DFT results

α-cristobalite SiO2(101) with 4.9 single silanols per nm², band of the rock of CH3 bonded to N (mixed with the antisymmetric deformation of CH3 bonded to N; the highest in wavenumber of 3 such; 2 modes per cell) at the reacting site before the step O-Hf(C5H5)(NMe2)2* → O-HfH(C5H5)(NMe2)* + MeN=CH2 (earlier: HfCp(NMe2)3 binds at O-H and loses NMe2 as HNMe2), 1.6 nm² cell | r²SCAN+rVV10 | assigned motion's contribution to the vibrational band 64 %